Calculated properties

Task: estimate the r2SCAN with HSE06 band edges result for TaSi2 on AlGaAs2(001) (remark: this method failed a lab check: a barrier's change between two contacts on one III–V crystal; this method failed a lab check: a barrier's change between two nitrides or other such compounds on Si or Ge).
Answer: electron barrier 0.806 eV and hole barrier 0.933 eV

Task: estimate the r2SCAN+rVV10 with HSE06 band edges result for P63mc MgTe(10-10) on Pnma CsPbBr3(010).
Answer: valence offset (film less substrate) -0.0466 eV and conduction offset (film less substrate) 1.40 eV

Task: estimate the r²SCAN result for Fe8Co5B2 (I4_1/amd).
Answer: bulk modulus 203 GPa

Task: estimate the r2SCAN+rVV10 result for Nb3Pt(110) deposited on MgSiN2(010), lattice match 2 (remark: this method failed a lab check: work of separation).
Answer: work of separation 2.71 J/m²

Q: What does r2SCAN+rVV10 with HSE06 band edges give for BeF2(10-10) with a hexagonal Co(10-11) overlayer (remark: this method failed a lab check: a barrier's change between two metals on one substrate)?
A: The electron barrier is 3.93 eV and the hole barrier is 7.13 eV.

Task: estimate the a dielectric-dependent hybrid with spin–orbit coupling result for the interface of K0.5Na0.5Ta0.5Sb0.5O3 with AgTaO3, strained to KNb0.5Sb0.5O3 (001) (remark: this method failed a lab check: barrier for electrons).
Answer: electron barrier from the first layer into the second -0.969 eV

Q: What does r2SCAN+rVV10 give for Pm-3n Nb3Pt(100) on R-3c InF3(10-14) (remark: this method failed a lab check: work of separation)?
A: The work of separation is 2.84 J/m².

Q: What does r2SCAN+rVV10 with HSE06 band edges give for NaMgF3(001) with a TiN(100) overlayer (remark: this method failed a lab check: a barrier's change between two metals on one substrate)?
A: The electron barrier is 2.03 eV and the hole barrier is 7.58 eV.